Simulation summary

monoclinic ZrMo₂O₈ (space group C2/c, No. 15) was studied in r2SCAN, where its bulk modulus equals 96 GPa. Experiment gives ZrMo2O8 (ε) a bulk modulus of 74 GPa.

triclinic SrMo₂O₇ (space group P1̄, No. 2) was studied in r2SCAN, where its net moment equals 0.00 μB/atom.

Within LDA, Sc2HfCO2 (space group P63/mmc) is found to have an energy of formation of -2.36 eV/atom.

trigonal La₃C₁₂As₂ (space group P3̄m1, No. 164) was studied in r²SCAN+D4, where its volume equals 14.3 Å³/atom.

Within r²SCAN+rVV10, tetragonal RaBaCuScO₃Te (space group P4mm, No. 99) is found to have an energy of formation of -2.44 eV/atom.

Within r2SCAN, a (101̄0) slab of trigonal LiMgScNb₆O₁₁ (space group P3m1, No. 156) is found to have a surface energy of 1.61 J/m2.

trigonal Ta₃CdP₂S₂ (space group P3̄m1, No. 164) was studied in r2SCAN, where its energy of formation equals -0.97 eV/atom.

orthorhombic Zn₃TaN₄ (space group Pmn2₁, No. 31) was studied in r2SCAN, where its shear modulus equals 35 GPa and its Young's modulus equals 97 GPa.

Within r2SCAN, monoclinic K₂Lu₂HfO₆ (space group C2/m, No. 12) is found to have a bulk modulus of 81 GPa.

La3Ni (space group Pnma) was studied in r2SCAN, where its bulk modulus equals 24 GPa.

Within r2SCAN, cubic Ho₄PtTl (space group F4̄3m, No. 216) is found to have a density of 11.14 g/cm³, an energy above competing phases of -3 meV/atom and a states at Fermi level of 0.82 per eV per atom.

Within r²SCAN+rVV10, monoclinic MgF₂ (space group P2/m, No. 10) is found to have a bulk modulus of 54 GPa. In the lab, MgF2 (P42/mnm) shows a bulk modulus of 101.9 GPa (adiabatic).

rhombohedral Li₃Ta₈Ir₈Ga₃Sn₅ (space group R3m, No. 160) was studied in TASK, where its theoretical band gap equals 1.25 eV.

Lu2Y5N6F2 (space group R-3m) was studied in r²SCAN+rVV10, where its shear modulus equals 102 GPa and its Young's modulus equals 248 GPa.

A (0001) slab of rhombohedral HfTi₂VO₆ (space group R3, No. 146) was studied in r2SCAN, where its surface energy equals 1.20 J/m2.

Within r2SCAN, a (110) slab of tetragonal ScTaAl₂ (space group P4/mmm, No. 123) is found to have a surface energy of 1.63 J/m2.

Within r2SCAN, hexagonal CsTh₆Al₇Sn₂Si₉ (space group P6̄m2, No. 187) is found to have a shear modulus of 33 GPa and a Young's modulus of 86 GPa.

monoclinic KCuU₂V₂O₁₂ (space group P2₁/c, No. 14) was studied in r2SCAN, where its bulk modulus equals 38 GPa.

orthorhombic Ca₈O₇(O₂) (space group Immm, No. 71) was studied in HSE06, where its theoretical least direct gap equals 5.28 eV.

monoclinic VP₂O₆ (space group C2/c, No. 15) was studied in r2SCAN, where its net moment equals 0.00 μB/atom.

TaMnCu6 (space group Fm-3m) was studied in r2SCAN, where its density equals 9.80 g/cm³, its energy above competing phases equals 245 meV/atom, its cohesive energy equals 4.11 eV/atom and its states at Fermi level equals 0.63 per eV per atom.

Within HSEsol, orthorhombic Al₅AsP₄ (space group Cmc2₁, No. 36) is found to have an energy of formation of -0.68 eV/atom.

A (101̄) slab of monoclinic Al₃RuO₆ (space group C2, No. 5) was studied in r2SCAN, where its surface energy equals 1.85 J/m2.

Within r2SCAN, rhombohedral Sc₆HfB₈N₂Cl (space group R3m, No. 160) is found to have a mean surface energy of the equilibrium shape of 0.90 J/m², a share of the equilibrium shape on its main form of face of 74 %, a flatness of the equilibrium shape of 5.84, an elongation of the equilibrium shape of 1 and a formation energy of a 5 nm particle of -1.151 eV per atom.

Within r2SCAN, orthorhombic Li₂CdSiSe₄ (space group Pna2₁, No. 33) is found to have an energy of formation of -0.97 eV/atom.

R-MnO₂ was studied in r²SCAN+U, where its net moment equals 0.00 μB/atom.

Within r2SCAN, Hf3CN (space group R3m) is found to have a theoretical band gap of 0.00 eV.

Within HSE06, Be2SbI (space group I-42d) is found to have a theoretical band gap of 2.42 eV.

GaNb4S8 (space group R3m) was studied in r2SCAN (remark: the magnetic order is undecided), where its net moment equals 0.08 μB/atom.

orthorhombic ZrNi₈Zn₅Ga₂Al₂ (space group Amm2, No. 38) was studied in r2SCAN, where its density equals 7.93 g/cm³, its energy above competing phases equals 45 meV/atom, its cohesive energy equals 3.90 eV/atom and its states at Fermi level equals 0.50 per eV per atom.

A (111) slab of full-Heusler YPd₂Sn was studied in r2SCAN, where its work function equals 4.49 eV.

Within HSE06, triclinic Li₃As₄O₁₂ (space group P1̄, No. 2) is found to have a theoretical least direct gap of 2.04 eV and a theoretical band gap with spin-orbit coupling of 1.96 eV.